DFT results

| crystal | space group | system | theory | remark | result |
|---|---|---|---|---|---|
| CoSi2 (cobalt silicide) | Fm-3m | fluorite-type structure, in uniaxial strain normal to (111), lateral lattice held | r²SCAN | past the first instability in r2SCAN | distance between the Si-Si neighbours that the load stretches most (at 27% tensile strain) 3.271 Å; distance between the Si-Si neighbours that the load stretches most (at 30% tensile strain) 3.327 Å; distance between the Si-Si neighbours that the load stretches most (at 33% tensile strain) 3.280 Å; distance between the Si-Si neighbours that the load stretches most (at 33.8% tensile strain) 3.306 Å |
| Si | Fd-3m | in uniaxial strain normal to (110), lateral lattice held | r²SCAN | - | distance between the Si-Si neighbours that the load stretches most (at 0% tensile strain) 2.356 Å; distance between the Si-Si neighbours that the load stretches most (at 1.2% tensile strain) 2.370 Å; distance between the Si-Si neighbours that the load stretches most (at 3% tensile strain) 2.392 Å; distance between the Si-Si neighbours that the load stretches most (at 6% tensile strain) 2.432 Å; distance between the Si-Si neighbours that the load stretches most (at 9% tensile strain) 2.474 Å; distance between the Si-Si neighbours that the load stretches most (at 12% tensile strain) 2.518 Å |